Relaxed structures from a DFT study of As on Se's site in MgZn7Se8 (F-43m)

They can include metastable forms and reference structures, such as a clean host or a free molecule. Learned potentials proposed many of the starting structures, and made any amorphous part.

A periodic cell (AsMg4Se31Zn28, charge -1), relaxed in r2SCAN:
64
Lattice="0 11.4043 0 -11.4043 0 0 0 0 11.4043" pbc="T T T"
Zn -2.839 2.86 0.007
Zn -8.547 8.568 0.009
Zn -2.855 8.55 0.005
Zn -8.617 2.793 0.083
As -9.985 1.421 1.425
Se -4.276 1.434 1.424
Se -7.144 4.262 1.448
Se -1.428 4.289 1.437
Se -9.972 7.131 1.425
Se -1.465 9.942 1.445
Se -7.117 9.977 1.438
Se -4.246 7.16 1.457
Zn -2.833 0.013 2.85
Zn -8.611 0.079 2.787
Zn -11.333 2.79 2.789
Zn -2.848 5.707 2.846
Zn -5.701 8.556 2.847
Zn -5.718 2.86 2.856
Zn -8.547 5.686 2.856
Zn -11.392 8.576 2.85
Se -1.454 7.172 4.236
Se -4.236 9.95 4.237
Se -7.146 1.458 4.253
Se -1.425 1.451 4.277
Se -9.951 4.259 4.253
Se -4.268 4.285 4.276
Se -7.123 7.136 4.277
Se -9.954 9.983 4.276
Zn -11.398 0.007 5.679
Mg -5.695 0.004 5.695
Zn -2.848 2.848 5.703
Zn -8.548 2.86 5.685
Mg -11.402 5.711 5.694
Zn -5.703 5.703 5.701
Zn -8.559 8.559 5.703
Zn -2.848 8.558 5.697
Se -9.971 1.434 7.124
Se -7.125 4.284 7.131
Se -4.271 7.135 7.126
Se -1.42 9.985 7.119
Se -4.247 1.463 7.154
Se -1.452 4.253 7.154
Se -9.943 7.158 7.152
Se -7.154 9.954 7.155
Zn -2.857 0.004 8.543
Zn -11.402 8.546 8.542
Zn -8.546 0.01 8.565
Zn -5.706 2.842 8.556
Zn -11.396 2.86 8.563
Zn -8.563 5.704 8.557
Zn -2.849 5.699 8.553
Zn -5.706 8.557 8.553
Se -1.476 1.463 9.923
Se -4.243 4.245 9.942
Se -7.16 7.165 9.943
Se -9.944 9.929 9.922
Se -7.123 1.444 9.977
Se -9.963 4.285 9.975
Se -1.426 7.133 9.972
Se -4.273 9.981 9.973
Zn -5.717 0.001 11.402
Mg 0.001 0.002 11.383
Mg -5.699 5.707 11.399
Zn 0 5.689 11.403

A periodic cell (AsMg4Se31Zn28, charge +1), relaxed in r2SCAN:
64
Lattice="0 11.4043 0 -11.4043 0 0 0 0 11.4043" pbc="T T T"
Zn -5.739 0.003 0.013
Zn -8.582 8.581 0.007
Zn -2.828 8.603 0.006
Mg -0.02 0.129 0.13
Zn -8.518 2.972 0.062
Se -1.585 4.356 1.342
Se -4.27 1.408 1.408
Se -6.966 4.313 1.393
Se -9.978 7.111 1.415
Se -4.256 7.249 1.46
Se -7.195 10.026 1.453
Se -1.421 9.973 1.496
As -9.761 1.896 1.883
Zn -0.527 2.689 2.686
Zn -8.467 5.671 2.717
Zn -5.638 2.857 2.852
Zn -2.924 5.768 2.862
Zn -11.363 8.552 2.864
Zn -5.791 8.55 2.857
Zn -2.936 11.331 2.868
Zn -8.526 0.076 2.967
Se -9.801 3.789 3.783
Se -1.4 7.115 4.225
Se -6.966 1.4 4.307
Se -4.268 4.299 4.297
Se -7.191 7.088 4.277
Se -4.256 9.845 4.263
Se -9.962 9.984 4.295
Se -1.573 1.347 4.359
Mg -11.346 5.563 5.562
Zn -8.472 2.714 5.668
Zn -5.725 5.697 5.702
Zn -8.578 8.538 5.726
Zn -2.811 8.492 5.712
Zn -0.001 11.373 5.716
Zn -2.918 2.86 5.769
Mg -5.602 11.314 5.8
Se -9.976 1.418 7.11
Se -1.402 4.233 7.114
Se -7.197 4.277 7.083
Se -10.002 7.113 7.109
Se -4.287 7.122 7.121
Se -1.436 9.974 7.141
Se -4.25 1.46 7.25
Se -7.194 9.937 7.188
Zn -11.366 2.863 8.549
Zn -5.793 2.852 8.55
Zn -8.583 5.726 8.535
Zn -2.815 5.708 8.501
Zn -8.577 0.005 8.584
Zn -5.709 8.557 8.558
Zn -0.015 8.563 8.57
Zn -2.826 11.403 8.608
Se -4.266 4.263 9.845
Se -7.203 7.193 9.931
Se -7.189 1.451 10.026
Se -1.421 1.5 9.971
Se -9.968 4.301 9.977
Se -1.437 7.141 9.977
Se -9.999 10.02 10.02
Se -4.289 9.993 9.993
Zn -2.947 2.861 11.328
Mg -5.609 5.809 11.308
Zn -0.005 5.708 11.381

A periodic cell (AsMg4Se31Zn28, charge +1, net moment 2 μB), relaxed in r2SCAN:
64
Lattice="0 11.4043 0 -11.4043 0 0 0 0 11.4043" pbc="T T T"
Zn -2.841 8.566 0.009
Se -4.278 1.432 1.417
Se -7.157 4.247 1.423
Se -1.431 4.283 1.411
Se -9.973 7.127 1.418
Se -7.123 9.975 1.411
As -9.863 1.541 1.497
Se -4.238 7.17 1.452
Se -1.458 9.948 1.49
Zn -5.713 2.864 2.821
Zn -8.541 5.689 2.82
Zn -2.878 0.004 2.861
Zn -0.058 2.819 2.864
Zn -2.869 5.707 2.874
Zn -11.399 8.531 2.86
Zn -5.704 8.535 2.876
Zn -8.584 11.347 2.866
Se -7.182 1.468 4.205
Se -9.937 4.221 4.204
Se -1.467 7.16 4.244
Se -4.247 9.935 4.245
Se -1.453 1.421 4.297
Se -4.287 4.269 4.269
Se -7.138 7.116 4.271
Se -9.983 9.953 4.299
Mg -5.708 -0.001 5.69
Zn 0 0.002 5.715
Zn -8.556 2.849 5.7
Zn -2.867 2.866 5.726
Zn -5.699 5.706 5.704
Mg 0.001 5.697 5.689
Zn -8.54 8.537 5.729
Zn -2.852 8.552 5.718
Se -9.973 1.432 7.122
Se -7.128 4.281 7.105
Se -4.276 7.132 7.127
Se -1.424 9.985 7.134
Se -4.24 1.453 7.158
Se -1.453 4.25 7.156
Se -9.958 7.169 7.16
Se -7.155 9.951 7.158
Zn -8.532 0.023 8.546
Zn -11.382 2.873 8.545
Zn -5.688 2.869 8.526
Zn -8.541 5.722 8.527
Zn -2.834 5.719 8.55
Zn -2.842 0.001 8.566
Zn -5.691 8.568 8.555
Zn -0.006 8.57 8.568
Se -7.101 1.447 9.945
Se -1.443 1.491 9.948
Se -9.959 4.304 9.946
Se -4.235 4.26 9.919
Se -7.151 7.17 9.924
Se -9.917 9.966 9.949
Se -1.416 7.138 9.986
Se -4.269 9.99 9.984
Zn -5.708 0.022 11.395
Zn -8.566 2.838 11.365
Zn -2.878 2.865 11.393
Zn -11.384 5.698 11.395
Mg -5.694 5.712 11.383
Zn -8.546 8.533 11.395
Mg -0.036 11.374 11.398

A periodic cell (AsMg4Se31Zn28, net moment 1 μB), relaxed in r2SCAN:
64
Lattice="0 11.4043 0 -11.4043 0 0 0 0 11.4043" pbc="T T T"
Zn -2.872 2.877 0.008
Zn -8.528 8.536 0.008
Zn -2.841 8.566 0.004
Mg -0.014 11.392 0.007
Se -4.282 1.433 1.424
Se -7.161 4.246 1.437
Se -1.457 4.313 1.423
Se -9.974 7.126 1.424
Se -4.237 7.168 1.445
Se -7.091 9.948 1.423
As -9.868 1.536 1.528
Se -1.453 9.954 1.488
Zn -0.055 2.814 2.791
Zn -5.724 2.856 2.843
Zn -8.552 5.682 2.842
Zn -8.589 11.35 2.792
Zn -2.862 0.018 2.871
Zn -2.876 5.72 2.862
Zn -11.388 8.548 2.872
Zn -5.686 8.528 2.863
Se -7.183 1.445 4.209
Se -9.961 4.222 4.208
Se -1.465 7.168 4.247
Se -4.239 9.94 4.247
Se -1.449 1.442 4.296
Se -4.288 4.274 4.273
Se -7.134 7.118 4.273
Se -9.964 9.958 4.297
Zn -11.395 0.012 5.683
Mg -5.708 0.002 5.687
Zn -8.564 2.842 5.67
Zn -2.869 2.858 5.718
Zn -5.707 5.7 5.699
Mg 0 5.697 5.687
Zn -8.549 8.538 5.718
Zn -2.844 8.563 5.716
Se -9.973 1.433 7.12
Se -7.137 4.27 7.101
Se -4.275 7.132 7.121
Se -1.409 9.998 7.13
Se -4.238 1.448 7.163
Se -1.456 4.25 7.157
Se -9.959 7.168 7.162
Se -7.156 9.95 7.157
Zn -8.531 0.023 8.547
Zn -11.383 2.875 8.547
Zn -5.7 2.855 8.527
Zn -8.552 5.708 8.528
Zn -2.843 5.713 8.548
Zn -5.694 8.564 8.548
Zn -2.832 0.006 8.569
Zn -11.401 8.574 8.569
Se -4.245 4.252 9.921
Se -7.154 7.161 9.922
Se -7.104 1.445 9.955
Se -1.44 1.493 9.961
Se -9.962 4.302 9.957
Se -1.417 7.141 9.978
Se -9.913 9.966 9.961
Se -4.266 9.99 9.978
Zn -5.712 0.009 11.399
Zn -8.581 2.824 11.392
Zn -11.399 5.695 11.399
Mg -5.699 5.707 11.39

A periodic cell (AsMg4Se31Zn28, charge +2, net moment 1 μB), relaxed in r2SCAN:
64
Lattice="0 11.4043 0 -11.4043 0 0 0 0 11.4043" pbc="T T T"
Zn -11.317 5.7 0.003
Zn -2.941 8.504 0.033
Zn -8.447 8.576 0.154
As -9.538 0.854 0.853
Se -4.266 1.449 1.439
Se -7.233 4.186 1.425
Se -1.432 4.302 1.378
Se -9.968 7.159 1.436
Se -4.291 7.099 1.474
Se -6.933 9.949 1.481
Se -1.59 9.848 1.575
Zn -5.74 2.848 2.834
Zn -8.537 5.711 2.819
Zn -2.88 5.695 2.873
Zn -0.021 8.499 2.893
Zn -8.52 11.213 2.869
Zn -2.944 11.402 2.896
Zn -5.625 8.494 2.957
Zn -0.32 3.118 3.114
Se -7.244 1.44 4.172
Se -9.922 4.218 4.208
Se -1.418 1.373 4.29
Se -4.297 4.255 4.257
Se -7.14 7.111 4.295
Se -1.481 7.134 4.278
Se -9.988 9.921 4.296
Se -4.262 9.95 4.327
Mg -5.79 0.013 5.699
Zn -8.549 2.82 5.712
Zn -2.85 2.871 5.682
Mg -11.362 5.702 5.696
Zn -5.688 5.698 5.695
Zn -2.872 8.543 5.731
Zn -8.531 8.556 5.726
Zn -11.329 11.395 5.722
Se -9.976 1.443 7.149
Se -4.257 1.477 7.082
Se -7.14 4.299 7.098
Se -1.457 4.267 7.133
Se -4.294 7.137 7.141
Se -1.429 10.025 7.129
Se -9.927 7.177 7.196
Se -7.209 9.963 7.216
Zn -0.308 8.287 8.299
Zn -2.933 0.031 8.515
Zn -0.008 2.885 8.519
Zn -5.598 2.961 8.458
Zn -2.847 5.721 8.533
Zn -8.423 0.182 8.55
Zn -8.539 5.686 8.581
Zn -5.715 8.559 8.561
Se -6.906 1.509 9.896
Se -1.559 1.55 9.873
Se -9.977 4.268 9.949
Se -4.25 4.33 9.936
Se -1.426 7.12 10.037
Se -7.223 7.224 9.952
Se -4.249 9.963 9.963
Se -9.653 10.524 10.48
Zn -8.488 2.815 11.232
Mg -0.524 11.273 11.319
Zn -5.619 0.02 11.379
Zn -2.937 2.892 11.39
Mg -5.793 5.701 11.395

A periodic cell (AsMg4Se31Zn28, charge -1), relaxed in r2SCAN:
64
Lattice="0 11.4043 0 -11.4043 0 0 0 0 11.4043" pbc="T T T"
Zn -2.861 2.845 0
Zn -0.004 5.706 0
Zn -8.559 8.544 0
Zn -5.698 11.401 -0.001
Se -4.276 1.425 1.426
Se -7.153 4.25 1.448
Se -1.427 4.274 1.423
Se -9.979 7.127 1.426
Se -7.131 9.978 1.423
Se -9.945 1.459 1.458
Se -4.245 7.158 1.456
Se -1.457 9.947 1.452
Zn -5.701 2.851 2.85
Zn -0.004 2.852 2.854
Zn -8.553 5.701 2.85
Zn -2.855 5.699 2.865
Zn -5.705 8.548 2.865
Zn -0.009 8.542 2.85
Zn -8.554 11.4 2.855
Zn -2.86 11.396 2.851
Se -7.161 1.457 4.243
Se -9.947 4.243 4.244
Se -1.459 7.167 4.236
Se -4.236 9.944 4.236
Se -1.426 1.422 4.272
Se -4.284 4.265 4.266
Se -7.139 7.121 4.267
Se -9.982 9.976 4.272
Zn -8.554 2.849 5.71
Zn -2.853 2.856 5.705
Mg -0.016 5.703 5.7
Zn -8.548 8.552 5.707
Mg -5.701 11.388 5.699
Zn -0.006 11.397 5.712
Zn -5.65 5.755 5.752
Zn -2.913 8.492 5.755
Se -9.978 1.423 7.125
Se -7.133 4.271 7.116
As -4.28 7.121 7.134
Se -1.424 9.979 7.119
Se -4.245 1.452 7.16
Se -1.447 4.231 7.164
Se -9.952 7.158 7.16
Se -7.169 9.953 7.165
Zn -2.904 5.739 8.492
Zn -5.659 8.494 8.497
Zn -8.556 11.399 8.549
Zn 0 2.844 8.551
Zn -5.703 2.861 8.552
Zn -8.542 5.702 8.551
Zn -0.017 8.55 8.558
Zn -2.854 11.386 8.556
Se -1.459 1.455 9.946
Se -4.23 4.232 9.947
Se -7.171 7.172 9.948
Se -9.949 9.947 9.947
Se -7.128 1.425 9.975
Se -9.977 4.276 9.975
Se -1.422 7.115 9.982
Se -4.288 9.982 9.983
Mg -0.001 0 11.401
Zn -8.551 2.853 11.402
Mg -5.695 5.707 11.377
Zn -2.853 8.549 11.392

A periodic cell (AsMg4Se31Zn28, charge +1), relaxed in r2SCAN:
64
Lattice="0 11.4043 0 -11.4043 0 0 0 0 11.4043" pbc="T T T"
Mg -0.015 0.016 0.009
Zn -8.549 2.86 0.025
Zn -8.636 8.565 0.037
Zn -11.3 5.625 0.092
Zn -6.004 0.289 0.298
Se -4.252 1.448 1.443
Se -1.419 4.258 1.448
Se -4.217 7.166 1.41
Se -1.521 9.944 1.397
Se -9.936 1.461 1.463
Se -7.155 4.259 1.477
Se -9.984 7.139 1.499
Se -7.131 9.947 1.455
Zn -2.837 5.736 2.829
Zn -5.599 8.562 2.844
Zn -0.101 8.557 2.835
Zn -8.563 0.015 2.876
Zn -11.378 2.859 2.869
Zn -5.702 2.876 2.877
Zn -8.55 5.715 2.875
Zn -2.839 11.379 2.869
Se -10.014 9.98 4.202
Se -1.422 1.446 4.26
Se -7.165 1.485 4.255
Se -9.931 4.258 4.261
Se -4.249 4.298 4.294
Se -7.111 7.19 4.264
Se -1.516 7.188 4.279
Se -4.221 9.961 4.261
Zn -6.004 5.447 5.454
Zn -11.309 0.088 5.637
Zn -2.839 2.826 5.738
Zn -8.565 2.863 5.729
Mg -0.04 5.697 5.693
Zn -8.653 8.566 5.66
Mg -5.708 11.402 5.694
Zn -2.806 8.65 5.791
Se -9.995 1.497 7.148
Se -9.94 7.127 7.134
Se -7.315 10.023 7.087
Se -1.214 10.034 7.051
Se -4.223 1.413 7.164
Se -7.116 4.259 7.192
Se -1.518 4.284 7.18
As -4.055 7.625 7.607
Zn -6.192 8.375 8.364
Zn -2.746 11.317 8.433
Zn -11.353 8.538 8.546
Zn -8.636 0.035 8.569
Zn -5.598 2.843 8.572
Zn -0.103 2.844 8.561
Zn -8.642 5.658 8.576
Zn -2.808 5.809 8.635
Se -4.055 9.432 9.427
Se -7.122 1.448 9.948
Se -1.522 1.406 9.94
Se -9.999 4.197 9.986
Se -4.211 4.272 9.951
Se -1.213 7.047 10.038
Se -7.307 7.099 10.02
Se -9.954 9.965 9.964
Zn -2.746 8.431 11.313
Zn -2.842 2.873 11.38
Mg -5.702 5.701 11.393

A periodic cell (AsMg4Se31Zn28, charge +3), relaxed in r2SCAN:
64
Lattice="0 11.4043 0 -11.4043 0 0 0 0 11.4043" pbc="T T T"
Mg -0.012 0.014 0.002
Zn -2.826 2.837 0.021
Zn -8.581 2.855 0.015
Zn -11.355 5.607 0.039
Mg -5.709 5.684 0.035
Zn -8.651 8.571 0.063
Zn -6.022 0.301 0.299
Se -4.261 1.428 1.447
Se -1.428 4.271 1.441
Se -4.225 7.166 1.422
Se -1.51 9.956 1.408
Se -9.949 1.461 1.455
Se -7.176 4.23 1.474
Se -10.042 7.131 1.454
Se -7.129 9.941 1.456
Zn -8.587 5.683 2.834
Zn -2.84 5.739 2.835
Zn -8.57 0.011 2.865
Zn -11.378 2.855 2.859
Zn -5.699 2.855 2.874
Zn -5.603 8.548 2.859
Zn -0.102 8.575 2.852
Zn -2.842 11.375 2.877
Se -7.174 1.476 4.239
Se -7.137 7.166 4.228
Se -9.991 9.973 4.209
Se -1.431 1.456 4.25
Se -9.952 4.26 4.252
Se -4.243 4.29 4.275
Se -1.523 7.191 4.281
Se -4.217 9.948 4.281
Zn -6.035 5.394 5.397
Zn -11.308 0.084 5.596
Mg -5.701 0.018 5.683
Zn -2.844 2.822 5.727
Zn -8.551 2.871 5.697
Mg -0.041 5.707 5.686
Zn -8.642 8.535 5.653
Zn -2.769 8.663 5.784
Se -9.971 1.473 7.107
Se -9.944 7.131 7.126
Se -7.255 9.972 7.076
Se -1.207 10.064 7.057
Se -4.231 1.433 7.151
Se -7.114 4.261 7.18
Se -1.519 4.283 7.178
As -3.926 7.699 7.724
Zn -2.727 11.385 8.398
Zn -8.645 5.66 8.539
Zn -11.313 8.572 8.515
Zn -8.594 0.03 8.555
Zn -5.613 2.828 8.564
Zn -0.049 2.819 8.553
Zn -6.198 8.519 8.602
Zn -2.811 5.661 8.709
Se -4.033 9.5 9.451
Se -1.509 1.43 9.924
Se -7.138 1.457 9.945
Se -9.928 9.97 9.948
Se -10.009 4.222 9.963
Se -4.239 4.231 9.993
Se -7.316 7.069 10.039
Se -1.267 7.099 9.971
Zn -2.759 8.447 11.377

A periodic cell (AsMg4Se31Zn28, charge +3, atomic moments summing to 1.2 μB), relaxed in r2SCAN with forces of up to 0.11 eV/Å left:
64
Lattice="0 11.4043 0 -11.4043 0 0 0 0 11.4043" pbc="T T T"
Zn -8.536 2.832 0.03
Zn -11.338 5.683 0.042
Zn -8.651 8.66 0.044
Zn -5.738 11.383 0.003
Zn -2.829 8.586 0.063
Zn -2.577 2.581 0.313
Se -9.938 1.449 1.442
Se -7.09 4.234 1.424
Se -1.435 4.323 1.446
Se -4.224 7.157 1.439
Se -7.128 9.984 1.435
Se -4.299 1.406 1.45
Se -9.946 7.132 1.451
Se -1.43 9.972 1.474
Zn -11.4 2.82 2.824
Zn -8.493 5.675 2.815
Zn -5.706 8.52 2.812
Zn -11.365 8.567 2.838
Zn -5.737 2.845 2.877
Zn -2.91 5.715 2.879
Zn -8.587 11.385 2.851
Zn -2.846 11.388 2.874
Se -9.937 4.241 4.148
Se -7.166 1.434 4.229
Se -1.439 7.136 4.221
Se -4.276 9.937 4.234
Se -1.402 1.41 4.273
Se -4.263 4.255 4.303
Se -7.085 7.119 4.297
Se -9.967 9.97 4.297
Zn -2.481 8.907 5.372
Zn -8.66 2.783 5.586
Zn -5.862 5.504 5.634
Mg -11.307 5.724 5.638
Zn -11.368 0.007 5.716
Mg -5.693 0.02 5.707
Zn -2.819 2.813 5.683
Zn -8.525 8.571 5.706
Se -9.95 1.405 7.134
Se -4.229 1.484 7.145
Se -7.317 4.223 7.084
Se -1.316 4.19 7.075
Se -9.933 7.189 7.14
Se -7.098 9.924 7.173
Se -1.426 10.015 7.185
As -4.69 6.483 7.75
Zn -5.815 2.81 8.376
Zn -11.302 8.606 8.536
Zn -8.474 0.045 8.553
Zn -2.942 0.012 8.573
Zn -11.332 2.816 8.582
Zn -8.67 5.684 8.564
Zn -2.282 5.66 8.619
Zn -5.851 8.619 8.758
Se -4.466 4.732 9.389
Se -1.507 1.494 9.911
Se -9.917 10.041 9.92
Se -7.061 1.475 9.984
Se -9.982 4.244 10.02
Se -7.323 7.173 9.992
Se -1.294 7.232 10.045
Se -4.264 9.955 10.012
Mg -0.014 0.029 11.38
Mg -5.756 5.808 11.403

A periodic cell (AsMg4Se31Zn28, atomic moments summing to 0.7 μB), relaxed in r2SCAN:
64
Lattice="0 11.4043 0 -11.4043 0 0 0 0 11.4043" pbc="T T T"
Mg -11.398 0.005 0
Zn -2.853 2.831 0.007
Zn -8.545 2.858 0.02
Zn -8.572 8.55 0.007
Se -4.288 1.422 1.424
Se -1.433 4.277 1.429
Se -9.981 7.115 1.424
Se -1.463 9.94 1.429
Se -7.126 9.97 1.429
Se -9.938 1.465 1.466
Se -7.141 4.262 1.462
Se -4.24 7.163 1.456
Zn -0.009 8.553 2.831
Zn -2.85 11.394 2.83
Zn -5.709 2.857 2.861
Zn -0.002 2.854 2.853
Zn -8.546 5.694 2.861
Zn -2.838 5.728 2.864
Zn -5.675 8.565 2.864
Zn -8.549 11.4 2.853
Se -7.158 1.464 4.243
Se -9.94 4.246 4.243
Se -1.442 7.183 4.235
Se -4.221 9.962 4.235
Se -1.422 1.419 4.258
Se -4.254 4.289 4.297
Se -7.113 7.148 4.297
Se -9.984 9.98 4.258
Zn -11.402 0 5.696
Zn -8.566 2.837 5.7
Zn -2.829 2.83 5.714
Zn -5.72 5.681 5.745
Mg -0.005 5.71 5.697
Zn -2.88 8.524 5.733
Zn -8.571 8.572 5.714
Mg -5.693 11.399 5.697
Se -9.979 1.425 7.125
As -4.245 7.16 7.146
Se -1.414 9.99 7.114
Se -4.237 1.452 7.164
Se -1.417 4.208 7.158
Se -7.142 4.261 7.152
Se -9.951 7.166 7.164
Se -7.196 9.987 7.158
Zn -2.89 5.662 8.469
Zn -5.742 8.515 8.47
Zn -0.025 8.55 8.549
Zn -2.852 11.378 8.55
Zn -8.581 0.009 8.571
Zn -11.394 2.824 8.57
Zn -5.688 2.836 8.574
Zn -8.566 5.716 8.574
Se -1.465 1.444 9.945
Se -9.96 9.938 9.945
Se -7.134 1.427 9.988
Se -4.225 4.226 9.954
Se -9.976 4.27 9.989
Se -1.448 7.11 9.951
Se -7.178 7.178 9.954
Se -4.293 9.956 9.951
Mg -5.69 5.713 11.379
Zn -0.022 5.688 11.391
Zn -2.863 8.54 11.378
Zn -5.715 11.382 11.392

A periodic cell (AsMg4Se31Zn28, charge +2, atomic moments summing to 0.6 μB), relaxed in r2SCAN with forces of up to 0.12 eV/Å left:
64
Lattice="0 11.4043 0 -11.4043 0 0 0 0 11.4043" pbc="T T T"
Mg -0.012 0.015 0.002
Zn -2.823 2.843 0.015
Zn -8.578 2.851 0.01
Zn -11.34 5.613 0.041
Mg -5.711 5.683 0.028
Zn -8.651 8.568 0.053
Zn -6.021 0.301 0.305
Se -4.26 1.435 1.448
Se -1.42 4.268 1.443
Se -4.228 7.165 1.422
Se -1.513 9.953 1.407
Se -9.947 1.458 1.455
Se -7.178 4.233 1.471
Se -10.028 7.13 1.467
Se -7.131 9.942 1.451
Zn -8.583 5.695 2.839
Zn -2.841 5.732 2.831
Zn -8.572 0.015 2.86
Zn -11.376 2.862 2.857
Zn -5.719 2.856 2.869
Zn -5.608 8.56 2.855
Zn -0.099 8.566 2.852
Zn -2.841 11.382 2.876
Se -7.176 1.471 4.247
Se -7.128 7.17 4.242
Se -9.995 9.976 4.207
Se -1.424 1.455 4.251
Se -9.946 4.262 4.256
Se -4.247 4.278 4.271
Se -1.522 7.184 4.28
Se -4.221 9.957 4.271
Zn -6.031 5.393 5.393
Zn -11.306 0.091 5.603
Mg -5.704 0.013 5.683
Zn -2.841 2.826 5.728
Zn -8.562 2.867 5.699
Mg -0.039 5.703 5.689
Zn -8.645 8.544 5.656
Zn -2.774 8.675 5.767
Se -4.23 1.426 7.149
Se -9.978 1.481 7.12
Se -9.945 7.133 7.131
Se -7.266 9.987 7.087
Se -1.212 10.057 7.05
Se -7.113 4.258 7.178
Se -1.523 4.287 7.18
As -3.93 7.693 7.705
Zn -2.726 11.384 8.396
Zn -0.066 2.83 8.549
Zn -8.644 5.655 8.543
Zn -11.323 8.578 8.522
Zn -8.613 0.037 8.556
Zn -5.612 2.829 8.559
Zn -6.192 8.522 8.588
Zn -2.809 5.675 8.725
Se -4.017 9.478 9.437
Se -7.127 1.449 9.944
Se -1.507 1.42 9.933
Se -10.002 4.21 9.964
Se -4.244 4.226 9.997
Se -7.31 7.071 10.036
Se -1.251 7.089 9.989
Se -9.936 9.973 9.958
Zn -2.748 8.427 11.375

A periodic cell (AsMg4Se31Zn28, charge +1), relaxed in r2SCAN:
64
Lattice="0 11.4043 0 -11.4043 0 0 0 0 11.4043" pbc="T T T"
Zn -8.545 2.846 0.01
Zn -0.096 5.691 0.007
Zn -2.841 8.515 0.027
Se -4.256 1.409 1.404
Se -7.149 4.293 1.44
Se -9.999 7.117 1.355
Se -7.141 9.978 1.398
Se -1.461 9.976 1.422
Se -9.933 1.467 1.468
Se -1.485 4.276 1.473
Se -4.231 7.168 1.512
Zn -6.003 2.555 2.557
Zn -11.313 8.647 2.749
Zn -0.03 2.831 2.846
Zn -8.642 5.695 2.819
Zn -8.56 11.396 2.849
Zn -2.747 5.825 2.929
Zn -5.723 8.577 2.851
Zn -2.847 11.377 2.874
Se -9.955 4.215 4.217
Se -7.27 7.19 4.206
Se -1.241 7.248 4.167
Se -4.224 9.917 4.227
Se -7.164 1.44 4.285
Se -1.493 1.473 4.281
Se -10.008 10.054 4.273
Se -4.038 4.824 4.819
Zn -2.795 8.459 5.598
Mg -5.603 0.011 5.691
Zn -0.098 0.006 5.702
Zn -8.643 2.817 5.705
Mg -11.357 5.711 5.699
Zn -8.652 8.586 5.683
Zn -2.745 2.938 5.829
Zn -6.176 5.877 5.876
As -4.038 6.643 6.627
Se -9.992 1.351 7.123
Se -1.477 9.937 7.109
Se -7.146 9.955 7.088
Se -4.222 1.511 7.161
Se -7.258 4.2 7.188
Se -1.23 4.173 7.241
Se -9.946 7.187 7.189
Zn -2.796 5.602 8.441
Zn -2.84 0.02 8.515
Zn -8.548 11.378 8.53
Zn -11.307 2.749 8.647
Zn -5.707 2.838 8.581
Zn -8.646 5.673 8.583
Zn -0.036 8.555 8.57
Zn -6.003 8.802 8.806
Se -4.216 4.234 9.91
Se -1.484 7.105 9.94
Se -9.927 9.929 9.927
Se -7.135 1.403 9.977
Se -1.465 1.429 9.969
Se -7.158 7.092 9.954
Se -4.25 9.957 9.954
Se -9.996 4.266 10.056
Zn -2.849 2.876 11.38
Mg -5.601 5.7 11.402
Zn -8.564 8.524 11.388
Mg -11.366 11.403 11.393
Zn -5.701 11.376 11.38
